Computed values

crystal & symmetry & system & theory & result \\
\hline
Ir$_2$RhAl$_8$ & - & (001) surface slab, about 11 Å thick (on the ordered crystal's own axes), with Ga for the outermost Al & hybrid DFT (HSE06) & density of states within about 0.2 eV of the Fermi energy 0.169 states/eV per atom \\
Ca$_2$Mn$_2$P$_2$N & #12 & - & DFT (r2SCAN) & density of states within about 0.2 eV of the Fermi energy 0.528 states/eV per atom; polycrystalline shear modulus in the Voigt-Reuss-Hill approximation 58.44 GPa; polycrystalline Young's modulus (Hill) 146.8 GPa; Poisson's ratio (Hill) 0.256; longitudinal wave speed c$_L$ in a polycrystal 6.623 km s⁻¹; polycrystalline shear wave velocity 3.792 km s⁻¹ \\
Au5Cu & Cmmm & - & SOGGA & density of states within about 0.2 eV of the Fermi energy 0.274 states/eV per atom \\
Ru$_2$Ni$_2$Cu$_3$ & #160 & (11$\bar{2}$0) face, 5.1 Å film & DFT-PBEsol & density of states within about 0.2 eV of the Fermi energy 1.434 states/eV per atom \\
Hf$_2$Au$_3$ & #139 & - & DFT-PBEsol & density of states within about 0.2 eV of the Fermi energy 0.705 states/eV per atom \\
LaRhNiP$_2$ & #129 & (100) face, 10.2 Å film & r2SCAN+rVV10 & density of states within about 0.2 eV of the Fermi energy 0.423 states/eV per atom \\
silver (Ag) & - & - & SCC-DFTB (tight binding) & density of states within about 0.2 eV of the Fermi energy 0.337 states/eV per atom; Fermi velocity averaged over the Fermi surface 11.68 10⁵ m/s \\
NaCd$_4$As$_3$ & #166 & (11$\bar{2}$0) face, 8.9 Å film & DFT-PBEsol & density of states within about 0.2 eV of the Fermi energy 0.056 states/eV per atom \\